## bare Ru(0001) versus methylated amorphous SiO2 (a model of SiOCH), with 2.8 Si-CH3 and 1.4 OH per nm², initial uptake of bis(ethylcyclopentadienyl)ruthenium after the inhibitor diethyl disulfide (100 Pa; a layer with a one-molecule gap in each cell wherever it stays), precursor at 10 Pa
transition-state theory on rev-vdW-DF2//r²SCAN+rVV10 (no better than guessing on published processes) results
remark: this method missed its lab check on sticking probabilities; first steps on ideal surfaces, not a film's selectivity; one patch of a glass that a learned potential made; the limits are for a further step that takes 1 s or no time; the slab may have a lower form; this approach missed its lab check on selectivity; uptake on Ru(0001) is rough; uptake on SiOCH may be too high
lower limit of log10 of the uptake rate on Ru(0001) over that on SiOCH (150 °C): 19.1
upper limit of log10 of the uptake rate on Ru(0001) over that on SiOCH (150 °C): 22.0